First-principles data

Lu2Ni5B4 (space group C2/m) by r2SCAN+rVV10 → work of adhesion to Cu(001) by r2SCAN+rVV10 3.20 J/m²
Bi2SeS2 (space group R-3m) by r2SCAN+D4 → density 6.80 g/cm³, energy above competing phases 42 meV/atom
Fm-3m CaO(100) on P21/c ZrO2(11-1) by r2SCAN+rVV10 → work of separation 1.01 J/m², shortest distance across 2.11 Å, interface dipole -1.60 eV
HfZrC (space group C2/m) by DFT-r2SCAN → volume 17 Å³ per atom
P6₃/m Si₃N₄(112̄0)/P4₂/mnm SnO₂(100) heterojunction by r2SCAN+rVV10 with HSE06 band edges → valence offset (film less substrate) 2.64 eV, conduction offset (film less substrate) 5.58 eV
P6₃/m Si₃N₄(101̄0) covered by Cmcm Y₃Ge₄(001) by r2SCAN+rVV10 → shortest distance across 2.00 Å, interface dipole -2.34 eV
P42/mnm MoO2(100) on Fm-3m SrO(100), fit 2 by r2SCAN+rVV10 (remark: this method failed a lab check: work of separation) → work of separation 0.533 J/m²
Re3Ti on amorphous ZrO2 by DFT-r2SCAN (remark: a learned potential made the glass; this method failed a lab check: effective work function on HfO₂) → effective work function 4.03 eV
P3̄m1 TiS₂(0001)/F4̄3m CdTe(111)B heterojunction by r2SCAN+rVV10 with HSE06 band edges → valence offset (film less substrate) -0.456 eV, conduction offset (film less substrate) -1.13 eV
RuO2 on GaAs(001) by DFT-r2SCAN → interface energy -1.68 J/m²
I4̄2d CuAlS₂(110) covered by F4̄3m InAs(110) by r2SCAN+rVV10 → work of separation 0.548 J/m², shortest distance across 2.53 Å, interface dipole -0.700 eV
R3̄m RbNdO₂(101̄4)/Pm3̄m LaAlO₃(110) heterojunction, fit 2 by r2SCAN+rVV10 with HSE06 band edges (remark: 4f levels left out) → valence offset (film less substrate) 0.584 eV, conduction offset (film less substrate) 0.505 eV